Compound, Symmetry, Case, Theory, Remark, Calculated energy gap [eV], measured
fluorite-type PtAl2, Fm-3m, -, sX-LDA, -, 0.00, "band gap 0 eV (a metal, no gap)"
SnZnGe2O6, C2/c, "(010) surface, 10.2 Å film", HISS, -, 3.63, -
monoclinic Mo3WO12, Cm, -, HSE06, -, 2.98, -
orthorhombic Rb2MgClBr3, Immm, -, LC-ωPBE, -, 10.47, -
monoclinic In8Sn3(100) surface, C2/m, 15.3 Å thick film, HSE12, -, 0.00, -
orthorhombic Ca3Cd4, Immm, -, PBEsol, -, 0.00, -
BaLiCuAs2, P4/nmm, -, r²SCAN+SOC, -, 0.00, -
tetragonal Zr5TiZn4(110) surface, P4/mmm, 4.6 Å thick film, r²SCAN, -, 0.00, -
monoclinic Ba3IrO6(010) surface, C2/m, 9.0 Å thick film, HISS, "not the ground state; doubtful: the cells may differ in a second way, such as a distortion that only some of them made, so their differences needn't come from the stated change", 1.89, -
monoclinic arsenic(III) selenide (As2Se3), C2/m, "two-dimensional (2D) nanosheet, 2-layer", HSE06@PBE, -, 1.16, bulk As2Se3 (amorphous): optical gap 1.8 eV (approximate)
orthorhombic HfV2P, Cmcm, -, BEEF-vdW, -, 0.00, -
trigonal SrPtWO6(11-20) surface, P312, 10.5 Å thick film, HSE06, "doubtful: a missing or small moment may come from starting with too little spin, or none", 1.68, -